First-principles data

C adatom layer on CoSi(100) terminated by both Co and Si atoms, slab cell with a surface area of 1.17 nm² | rev-vdW-DF2 (remark: not checked against measurements; the surface itself rearranges) | mean energy of formation per adsorbate from CH4(g) and H2(g) at 0.9 per nm²: 2.56 eV | mean energy of formation per adsorbate from CH4(g) and H2(g) at 3.4 per nm²: 2.55 eV | mean energy of formation per adsorbate from CH4(g) and H2(g) at 5.1 per nm²: 2.55 eV | mean energy of formation per adsorbate from CH4(g) and H2(g) at 6.8 per nm²: 2.55 eV | mean energy of formation per adsorbate from CH4(g) and H2(g) at 8.5 per nm²: 2.60 eV
adlayer of OH on the Al-terminated (110) surface of Al3Ta, slab cell with a surface area of 1.4 nm² | r2SCAN+rVV10//rev-vdW-DF2 (remark: not checked against measurements) | mean energy of formation per adsorbate from H2O(g) and H2(g) at 0.7 per nm²: -1.54 eV | mean energy of formation per adsorbate from H2O(g) and H2(g) at 2.2 per nm²: -1.58 eV | mean energy of formation per adsorbate from H2O(g) and H2(g) at 4.3 per nm²: -1.54 eV
an adlayer of CH3O on Si/Ti-terminated C54-TiSi2(131) (axes a < b < c), 1.11 nm² cell | r2SCAN+rVV10//rev-vdW-DF2 (remark: not checked against measurements; the surface itself rearranges; at best metastable in rev-vdW-DF2; may be far too high, as forms that rebuild the surface were set aside) | mean formation energy per adsorbate at 12.7 per nm², referenced to CH4(g), H2O(g) and H2(g): 0.73 eV | mean formation energy per adsorbate at 13.6 per nm², referenced to CH4(g), H2O(g) and H2(g): 0.98 eV
Cp/Mo(110), slab cell with a surface area of 1.12 nm² | RPBE//rev-vdW-DF2 (remark: not checked against measurements) | mean energy of formation per adsorbate from CH4(g) and H2(g) at 0.9 per nm²: 5.33 eV | mean energy of formation per adsorbate from CH4(g) and H2(g) at 1.8 per nm²: 5.36 eV | mean energy of formation per adsorbate from CH4(g) and H2(g) at 2.7 per nm²: 5.51 eV | mean energy of formation per adsorbate from CH4(g) and H2(g) at 3.6 per nm²: 5.74 eV
Cp/Rh(111), slab cell with a surface area of 1.57 nm² | rev-vdW-DF2 (remark: not checked against measurements) | mean energy of formation per adsorbate from CH4(g) and H2(g) at 0.6 per nm²: 3.55 eV | mean energy of formation per adsorbate from CH4(g) and H2(g) at 1.3 per nm²: 3.61 eV | mean energy of formation per adsorbate from CH4(g) and H2(g) at 1.9 per nm²: 3.67 eV | mean energy of formation per adsorbate from CH4(g) and H2(g) at 2.5 per nm²: 3.73 eV | mean energy of formation per adsorbate from CH4(g) and H2(g) at 3.2 per nm²: 4.18 eV
layer of OH adsorbed on the scandium/silicon-terminated (010) facet of ScSi (indexed with c < a < b), slab cell with a surface area of 1.16 nm² | rev-vdW-DF2 (remark: not checked against measurements; the surface itself rearranges; may be far too high, as forms that rebuild the surface were set aside) | mean energy of formation per adsorbate from H2O(g) and H2(g) at 14.6 per nm²: -1.38 eV | mean energy of formation per adsorbate from H2O(g) and H2(g) at 15.5 per nm²: -1.29 eV
an adlayer of atomic N on Co/Si-terminated CoSi2(110), 1.21 nm² cell | RPBE//rev-vdW-DF2 (remark: not checked against measurements; the surface itself rearranges; lies above a mixture of thinner and denser layers in rev-vdW-DF2) | ΔEf per adsorbate at 7.4 nm^-2 vs. N2(g), mean: 0.06 eV
O-adatom-covered ε-TaN(10-11) (N-terminated), slab cell with a surface area of 1.12 nm² | optB88-vdW//rev-vdW-DF2 (remark: not checked against measurements; the surface itself rearranges) | ΔEf per adsorbate at 7.1 nm^-2 vs. O2(g), mean: -4.09 eV | ΔEf per adsorbate at 10.7 nm^-2 vs. O2(g), mean: -3.69 eV